Simulation summary

With an optimally tuned hybrid (PBE-based), we obtain for C$_{2}$H$_{2}$N$_{6}$ in P2$_{1}$/c, monoclinic a calculated lowest direct band gap minus fundamental band gap from the optimally tuned hybrid of 0.11 eV, a tuned short-range exact-exchange mixing parameter of 40.6 % and a spread of the WF selected for tuning of 3.37 Å².
Calculations on wolframite-type ScNbO4 in P2/c with an optimally tuned hybrid (PBE-based, with a spin-orbit correction) yield a calculated lowest direct band gap minus fundamental band gap from the optimally tuned hybrid of 0.03 eV.
Calculations on YZn$_{3}$P$_{3}$ in P6$_{3}$/mmc, hexagonal with an optimally tuned hybrid (PBE-based, with a spin-orbit correction) yield a calculated lowest direct band gap minus fundamental band gap from the optimally tuned hybrid of 1.10 eV.
With an optimally tuned hybrid (PBE-based, with a spin-orbit correction), we obtain for SrBe$_{3}$O$_{4}$ in P$\bar{6}$2c, hexagonal a calculated lowest direct band gap minus fundamental band gap from the optimally tuned hybrid of 0.00 eV.
With an optimally tuned hybrid (PBE-based), we obtain for LiVN$_{2}$ in Pna2$_{1}$, orthorhombic a calculated lowest direct band gap minus fundamental band gap from the optimally tuned hybrid of 0.40 eV, a tuned short-range exact-exchange mixing parameter of 10.1 % and a spread of the WF selected for tuning of 1.88 Å².
With an optimally tuned hybrid (PBE-based), we obtain for MgO in F$\bar{4}$3m, cubic a calculated lowest direct band gap minus fundamental band gap from the optimally tuned hybrid of 0.00 eV, a tuned short-range exact-exchange mixing parameter of 34.7 % and a spread of the WF selected for tuning of 0.91 Å².
With an optimally tuned hybrid (PBE-based, with a spin-orbit correction), we obtain for TeS$_{4}$O$_{14}$ in P2$_{1}$/c, monoclinic a calculated lowest direct band gap minus fundamental band gap from the optimally tuned hybrid of 0.00 eV.
With an optimally tuned hybrid (PBE-based, with a spin-orbit correction), we obtain for LuAlO$_{3}$ in P6$_{3}$cm, hexagonal a calculated lowest direct band gap minus fundamental band gap from the optimally tuned hybrid of 0.00 eV.
With an optimally tuned hybrid (PBE-based, with a spin-orbit correction), we obtain for ZrCuSiAs-type LaZnAsO in P4/nmm a calculated lowest direct band gap minus fundamental band gap from the optimally tuned hybrid of 0.00 eV.
With an optimally tuned hybrid (PBE-based), we obtain for Ca3Al2O6 in I4/mmm a calculated lowest direct band gap minus fundamental band gap from the optimally tuned hybrid of 0.19 eV, a tuned short-range exact-exchange mixing parameter of 31.3 % and a spread of the WF selected for tuning of 1.06 Å².
Calculations on Cd$_{3}$ZnTe$_{4}$ in I$\bar{4}$2m, tetragonal with an optimally tuned hybrid (PBE-based, with a spin-orbit correction) yield a calculated lowest direct band gap minus fundamental band gap from the optimally tuned hybrid of 0.00 eV.
Calculations on CsZn₄P₃ in P4/mmm with an optimally tuned hybrid (PBE-based, with a spin-orbit correction) yield a calculated lowest direct band gap minus fundamental band gap from the optimally tuned hybrid of 0.00 eV.
With an optimally tuned hybrid (PBE-based, with a spin-orbit correction), we obtain for K$_{2}$AgVS$_{4}$ in Fddd, orthorhombic a calculated lowest direct band gap minus fundamental band gap from the optimally tuned hybrid of 0.08 eV.
Calculations on KCdGeAs₂ in P-1 with an optimally tuned hybrid (PBE-based, with a spin-orbit correction) yield a calculated lowest direct band gap minus fundamental band gap from the optimally tuned hybrid of 0.11 eV.
Calculations on BaCuSeF in P4/nmm, tetragonal with an optimally tuned hybrid (PBE-based, with a spin-orbit correction) yield a calculated lowest direct band gap minus fundamental band gap from the optimally tuned hybrid of 0.00 eV.
With an optimally tuned hybrid (PBE-based, with a spin-orbit correction), we obtain for GaNb(PO$_{4}$)$_{2}$(SO$_{4}$) in Cc, monoclinic a calculated lowest direct band gap minus fundamental band gap from the optimally tuned hybrid of 0.00 eV.
With an optimally tuned hybrid (PBE-based, with a spin-orbit correction), we obtain for Ra2WO5 in P1 a calculated lowest direct band gap minus fundamental band gap from the optimally tuned hybrid of 0.05 eV.
Calculations on Ba$_{2}$HfO$_{4}$ in I4/mmm, tetragonal with an optimally tuned hybrid (PBE-based, with a spin-orbit correction) yield a calculated lowest direct band gap minus fundamental band gap from the optimally tuned hybrid of 0.14 eV.
Calculations on stillwellite-type LaGeBO$_{5}$ in P3$_{1}$, trigonal with an optimally tuned hybrid (PBE-based, with a spin-orbit correction) yield a calculated lowest direct band gap minus fundamental band gap from the optimally tuned hybrid of 0.02 eV.
Calculations on Aurivillius-phase CaBi$_{2}$Ta$_{2}$O$_{9}$ in Cmc2$_{1}$, orthorhombic with an optimally tuned hybrid (PBE-based, with a spin-orbit correction) yield a calculated lowest direct band gap minus fundamental band gap from the optimally tuned hybrid of 0.05 eV.
Calculations on Zn$_{4}$Te$_{3}$Se in P$\bar{4}$3m, cubic with an optimally tuned hybrid (PBE-based, with a spin-orbit correction) yield a calculated lowest direct band gap minus fundamental band gap from the optimally tuned hybrid of 0.00 eV.
Calculations on wurtzite BeO with an optimally tuned hybrid (PBE-based) yield a calculated lowest direct band gap minus fundamental band gap from the optimally tuned hybrid of 0.00 eV, a tuned short-range exact-exchange mixing parameter of 36.7 % and a spread of the WF selected for tuning of 0.81 Å².
Calculations on CaAl$_{2}$O$_{4}$-II with an optimally tuned hybrid (PBE-based) yield a calculated lowest direct band gap minus fundamental band gap from the optimally tuned hybrid of 0.04 eV, a tuned short-range exact-exchange mixing parameter of 36.6 % and a spread of the WF selected for tuning of 0.91 Å².
Calculations on Ga3O3N in R-3m with an optimally tuned hybrid (PBE-based, with a spin-orbit correction) yield a calculated lowest direct band gap minus fundamental band gap from the optimally tuned hybrid of 0.00 eV.
Calculations on Al$_{2}$SnTe in I$\bar{4}$2d, tetragonal with an optimally tuned hybrid (PBE-based, with a spin-orbit correction) yield a calculated lowest direct band gap minus fundamental band gap from the optimally tuned hybrid of 0.08 eV.
Calculations on stannite Cu$_{2}$ZnSiTe$_{4}$ in I$\bar{4}$2m, tetragonal with an optimally tuned hybrid (PBE-based, with a spin-orbit correction) yield a calculated lowest direct band gap minus fundamental band gap from the optimally tuned hybrid of 0.13 eV.
Calculations on CdCu₂GeS₃Se in Cm, #8 with an optimally tuned hybrid (PBE-based, with a spin-orbit correction) yield a calculated lowest direct band gap minus fundamental band gap from the optimally tuned hybrid of 0.00 eV.
Calculations on AgZnInS$_{3}$ in Cm, monoclinic with an optimally tuned hybrid (PBE-based, with a spin-orbit correction) yield a calculated lowest direct band gap minus fundamental band gap from the optimally tuned hybrid of 0.01 eV.
With an optimally tuned hybrid (PBE-based, with a spin-orbit correction), we obtain for K$_{2}$AuP in Cmcm, orthorhombic a calculated lowest direct band gap minus fundamental band gap from the optimally tuned hybrid of 0.00 eV.
With an optimally tuned hybrid (PBE-based, with a spin-orbit correction), we obtain for Cu$_{2}$TiSe$_{3}$ in C2/m, monoclinic a calculated lowest direct band gap minus fundamental band gap from the optimally tuned hybrid of 0.16 eV.
With an optimally tuned hybrid (PBE-based, with a spin-orbit correction), we obtain for RbSnTe$_{3}$ in P$\bar{1}$, triclinic a calculated lowest direct band gap minus fundamental band gap from the optimally tuned hybrid of 0.00 eV.
With an optimally tuned hybrid (PBE-based), we obtain for SiS$_{4}$O$_{14}$ in P2$_{1}$/c, monoclinic a calculated lowest direct band gap minus fundamental band gap from the optimally tuned hybrid of 0.00 eV, a tuned short-range exact-exchange mixing parameter of 39.3 % and a spread of the WF selected for tuning of 1.19 Å².